Calculated properties

DFT (r2SCAN) run on LaTi2Rh2 (I4/mmm), neutral La-on-Ti antisite, 25-atom cell, from the pure elements finished: E_form = 1.40 eV
DFT (PBEsol) run on Sr4Al2Ge2AsP (Pm) (remark: doubtful: the gap is so narrow that the bands may be crossed or inverted) finished: theoretical band gap = 0.10 eV
DFT (PBEsol) run on Mg2Cd2Hg4TeSe7 (I4mm) finished: enthalpy of formation = -0.40 eV atom⁻¹
hybrid DFT (HSE06) run on VPdTe4, sheet finished: electronic density of states near the Fermi level (within about 0.4 eV) = 0.279 states/eV per atom, spin polarization near E_F = -6.11 %, maximum local spin moment = 1.529 Bohr magnetons
hybrid DFT (HSE06) run on La2Pt3GaSi4 (C222), Ba substituting for La, 1 in 6 finished: substitution energy E_sub = 1.91 eV
DFT (r2SCAN) run on KNa7O4 (Imm2) finished: energy relative to the composition-weighted average of K2O and Na2O in their P42/mnm forms = 17.00 meV atom⁻¹
revM11 run on CsAgSnCl6 (P312), neutral interstitial Cu, 27 atoms per supercell (remark: doubtful) finished: theoretical max. energy gap near E_F = 6.094 eV
hybrid DFT (HSE06) run on WIr2In (P4/mmm), Pb substituting for In, 1 in 8 finished: electronic density of states near the Fermi level (within about 0.4 eV) = 0.367 states/eV per atom